Calculations on Be4CdTe5 (#36) with an optimally tuned hybrid (PBE-based) yield a tuned fraction of short-range exact exchange of 34.1 % and a spread of the Wannier function used for tuning of 3.29 Å².
Calculations on Sc10CsTe12 (#10) with r2SCAN meta-GGA yield a net magnetization of 0.00 Bohr magnetons per atom.
Calculations on Al9Co3Sc2 (#15) with r2SCAN meta-GGA yield a B_0 of 128 GPa.
With r²SCAN+rVV10, we obtain for Sn2Al3Ru8V3 (#221) a B_0 of 248 GPa.
With r2SCAN meta-GGA, we obtain for Hf3ScCsN5 (#160) a net magnetization of 0.00 Bohr magnetons per atom.
Calculations on a Sc3Y2O7(31-1) slab (#12) with r2SCAN meta-GGA yield a surface energy σ of 1.23 J m⁻².
Calculations on LiCd2AlS4 (P21) with r²SCAN+rVV10 yield a signed distance to the hull of all other phases (positive above) of 56 meV per atom.
Calculations on CrTi3C4 (#166) with r2SCAN meta-GGA yield an E(lowest non-FM order) − E(FM) of -9 meV per magnetic atom.
Calculations on Nb3Sb2Te5 (#217) with r²SCAN+rVV10 yield a modulus of rigidity of 73 GPa and a Young's modulus of 176 GPa.
Calculations on ZrAl (P63/mmc) with r2SCAN meta-GGA yield a V/N of 19.1 Å³ per atom.
Calculations on a TiAg2BaS4(001) slab (#23) with r²SCAN+rVV10 yield a surface energy σ of 0.46 J m⁻².
With the study of doping limits (r²SCAN+rVV10, against HSE06's band edges), we obtain for Ga2GeSe2Br2 (R-3m) an E_F − E_V at the p-type doping limit of 0.07 eV.